Calculated properties

With PBEsol, we obtain for a neutral Si vacancy (VSi) in ordered Ge1.5Si1.5N4 (R3) (28 atoms/cell) a net spin magnetization integrated over the cell of 4 μ_B and a maximum atom-resolved spin moment of 0.485 μ_B. Calculations on Li substituting for Be in wurtzite BeO (P63mc) (under +2.4% of biaxial strain in the (0001) plane, 6.25% Li) with PBE (remark: doubtful: the moment doesn't fit the electron count, so bands are partly filled on this k-mesh) yield a net spin magnetization integrated over the cell of 0.864 μ_B and a maximum atom-resolved spin moment of 0.180 μ_B. Calculations on a Ni-on-Li substitution (NiLi) in ordered Na0.5Li0.5Ta0.5Nb0.5O3 (R3) (substituted fraction x = 1/4) with r2SCAN (remark: doubtful: the moment doesn't fit the electron count, so bands are partly filled on this k-mesh) yield a net spin magnetization integrated over the cell of 1.593 μ_B and a maximum atom-resolved spin moment of 1.519 μ_B. With revPBE+D3(BJ), we obtain for a Ga-on-Sn substitution (GaSn) (site 2 of 2) in ordered Sn0.75Ge0.25O2 (Immm) (substituted fraction x = 1/6) (remark: doubtful) a net spin magnetization integrated over the cell of 0.137 μ_B and a maximum atom-resolved spin moment of 0.031 μ_B. Calculations on a P-on-S substitution (PS) (next to 6 Cd) in ordered Mg0.25Cd0.75S (P21/m) (substituted fraction x = 1/16) with LAK (remark: doubtful: the moment doesn't fit the electron count, so bands are partly filled on this k-mesh) yield a net spin magnetization integrated over the cell of 0.778 μ_B and a maximum atom-resolved spin moment of 0.205 μ_B. Calculations on a neutral native As interstitial (As(i)) in ordered In0.5Al0.5P0.5As0.5 (R3m) (28 atoms/cell) with PW91 yield a net spin magnetization integrated over the cell of 0.991 μ_B and a maximum atom-resolved spin moment of 0.292 μ_B. With LDA, we obtain for an Ag-on-Zn substitution (AgZn) in rutile F2Zn (25% Ag-doped, under +1.6% (001) epitaxial strain) a net spin magnetization integrated over the cell of 1 μ_B and a maximum atom-resolved spin moment of 0.551 μ_B. With rev-vdW-DF2, we obtain for an As-on-S substitution (AsS) (site 3 of 3) in ordered HfS1.5Se0.5 (P3m1) (substituted fraction x = 1/12) (remark: doubtful) a net spin magnetization integrated over the cell of 0.007 μ_B and a maximum atom-resolved spin moment of 0.001 μ_B. With r2SCAN, we obtain for a neutral Al vacancy (site 2 of 2) in ScGaAlN3 (P3m1) (36-atom cell) (remark: doubtful: the moment doesn't fit the electron count, so bands are partly filled on this k-mesh) a net spin magnetization integrated over the cell of 2.786 μ_B and a maximum atom-resolved spin moment of 0.390 μ_B. With r2SCAN, we obtain for a neutral Al vacancy (VAl) (site 1 of 2) in Al2InO6Sc (R3) (40 atoms/cell) a net spin magnetization integrated over the cell of 3 μ_B and a maximum atom-resolved spin moment of 0.509 μ_B. Calculations on a Pb-on-Ga substitution (PbGa) in Fe3GaO6 (R3) (substituted fraction x = 1/4) with PBE yield a net spin magnetization integrated over the cell of 19 μ_B and a maximum atom-resolved spin moment of 3.782 μ_B. Calculations on Pb substituting for In (next to 1 As and 3 P) in In6SbAs2P3 (P31m) (5.56% Pb) with r2SCAN+rVV10 (remark: doubtful) yield a net spin magnetization integrated over the cell of 0.500 μ_B and a maximum atom-resolved spin moment of 0.061 μ_B. Calculations on a neutral Al vacancy (VAl) (site 4 of 5) in ordered AlP0.2As0.8 (Cm) (30 atoms/cell) with PBE (remark: doubtful) yield a net spin magnetization integrated over the cell of 1 μ_B. With PBE, we obtain for Sr substituting for Rb in CsRbNiF6 (F-43m) (1 in 4) a net spin magnetization integrated over the cell of 1 μ_B and a maximum atom-resolved spin moment of 0.202 μ_B. With AM05, we obtain for an I-on-S substitution (IS) in O3-type CrNaS2 (substituted fraction x = 1/14) a net spin magnetization integrated over the cell of 22 μ_B and a maximum atom-resolved spin moment of 3.291 μ_B. With PBEsol, we obtain for an As-on-Te substitution (AsTe) in ordered PbS0.5Te0.5 (R-3m) (14.3% As-doped) (remark: doubtful) a net spin magnetization integrated over the cell of 0.001 μ_B and a maximum atom-resolved spin moment of 0.000 μ_B. With PBE+D3(BJ), we obtain for a vanadium-on-Ti substitution in S6Sn2Ti (P-3m1) (substituted fraction x = 1/4) (remark: doubtful) a net spin magnetization integrated over the cell of 1 μ_B. Calculations on Al substituting for Sn in Sn2GeSiO8 (C2) (1 in 4) with PBEsol yield a net spin magnetization integrated over the cell of 1 μ_B and a maximum atom-resolved spin moment of 0.165 μ_B. With r2SCAN, we obtain for a neutral native Y interstitial (Y(i)) in AlO3Y (R32) (40 atoms/cell) a net spin magnetization integrated over the cell of 1 μ_B. With r2SCAN+rVV10, we obtain for a Cl-on-O substitution (ClO) (2-fold site) in O4WZn (P2/c) (substituted fraction x = 1/16) a net spin magnetization integrated over the cell of 1 μ_B and a maximum atom-resolved spin moment of 0.332 μ_B. Calculations on a P-on-O substitution (PO) in monteponite (CdO) (substituted fraction x = 1/16) with HSEsol (remark: doubtful) yield a net spin magnetization integrated over the cell of 0.249 μ_B and a maximum atom-resolved spin moment of 0.045 μ_B. With PBEsol, we obtain for Pb substituting for Ga in InGaAlN3 (P3m1) (1 in 4) (remark: doubtful) a net spin magnetization integrated over the cell of 0.113 μ_B and a maximum atom-resolved spin moment of 0.016 μ_B. With PBE, we obtain for I substituting for S in a sheet of HfSSe (14.3% I) (remark: doubtful) a net spin magnetization integrated over the cell of 0.000 μ_B and a maximum atom-resolved spin moment of 0.000 μ_B. Calculations on a La-on-Zr substitution (LaZr) in O2Zr (Ccce) (1-in-8 doping, with +1.5% equibiaxial strain parallel to (110)) with optB86b-vdW yield a net spin magnetization integrated over the cell of 1 μ_B and a maximum atom-resolved spin moment of 0.082 μ_B. With PBE, we obtain for an I-on-Se substitution (ISe) (site 4 of 4) in ordered Hf0.5Zr0.5Se2 (P-3m1) (substituted fraction x = 1/24) (remark: doubtful) a net spin magnetization integrated over the cell of 0.000 μ_B and a maximum atom-resolved spin moment of 0.000 μ_B. With PBEsol, we obtain for a neutral Mo vacancy (VMo) in Mg2MoO6Ta (R3) (40 atoms/cell) (remark: not the ground state) a net spin magnetization integrated over the cell of 6.001 μ_B and a maximum atom-resolved spin moment of 1.535 μ_B. Calculations on Ni substituting for Cr in LaCrO3 (R-3c) (1 in 6) with PBE (remark: doubtful) yield a net spin magnetization integrated over the cell of 0.361 μ_B and a maximum atom-resolved spin moment of 2.178 μ_B. Calculations on Au substituting for Mg (site 2 of 2) in Mg2GeSiO6 (R3) (1 in 8) with PBE yield a net spin magnetization integrated over the cell of 1 μ_B and a maximum atom-resolved spin moment of 0.490 μ_B. With PBEsol, we obtain for an In-on-Cd substitution (InCd) (site 3 of 6) in Cd6Se5Te (P3m1) (substituted fraction x = 1/18) (remark: doubtful: the moment doesn't fit the electron count, so bands are partly filled on this k-mesh) a net spin magnetization integrated over the cell of 0.556 μ_B and a maximum atom-resolved spin moment of 0.113 μ_B. With r2SCAN+rVV10, we obtain for an Al-on-C substitution (AlC) in monoclinic CNa2O3 (substituted fraction x = 1/8) a net spin magnetization integrated over the cell of 0.994 μ_B and a maximum atom-resolved spin moment of 0.127 μ_B. Calculations on Br substituting for Se (next to 1 Cd and 3 Mg) in MgCdSe2 (P63mc) (25% Br) with PBE (remark: doubtful) yield a net spin magnetization integrated over the cell of 0.151 μ_B and a maximum atom-resolved spin moment of 0.017 μ_B. With PBE+U, we obtain for a Fe-on-Mn substitution (FeMn) in cubic F3MnRb (substituted fraction x = 1/8) a net spin magnetization integrated over the cell of 1 μ_B and a maximum atom-resolved spin moment of 4.691 μ_B.